Computed values

Compound, Symmetry, Case, Theory, Result
Cu-Bi compound Cu₈Bi, No. 147, -, r2SCAN, heat of formation 0.0 eV/atom
Nb-Mn compound Nb₂Mn, No. 139, -, r2SCAN, B0 210 GPa
(NH4)2KSiF7, P212121, -, "diffusion Monte Carlo on cohesion (with LDA's fixed nodes, against r2SCAN)", ΔE_coh (DMC − DFT) 0.02 eV/atom
Sr-Y-Pd-Bi compound SrYPd₂Bi₃, No. 11, -, r2SCAN, magnetic moment per atom 0.0 μB per atom
SrV₃NSe₄, No. 38, -, r2SCAN, maximum on-site magnetic moment 1.51 Bohr magnetons; saturation magnetisation μ_0M_s 0.00 T; E(lowest non-FM order) − E(FM) -64 meV per magnetic atom
tin iridium oxide SnIr₂O₆, No. 60, -, r2SCAN+rVV10, ρ_calc 10.09 g/cc; decomposition energy ΔEd (compound minus competing phases) 118 meV atom⁻¹; energy of cohesion 5.16 eV/atom
strontium gold aluminum arsenide SrAu₅Al₂As, No. 59, -, r2SCAN, magnetic moment per atom 0.0 μB per atom
Mg₂Si₃Te₄S₄, No. 121, -, HSE06, calculated smallest direct gap 2.98 eV; calculated band gap including spin-orbit coupling 2.69 eV
Ca-Zn-Sn compound CaZnSn₂, No. 166, -, r2SCAN, magnetic moment per atom 0.0 μB per atom
LiCuP₂N₄, No. 82, (110) slab, r2SCAN, E_vac − EF 5.1 eV
Mn3P, Pm-3m, -, r2SCAN, shear modulus 78 GPa; E 185 GPa
Cs₃SiTe₃, No. 12, -, r2SCAN, shear modulus 8 GPa; E 19 GPa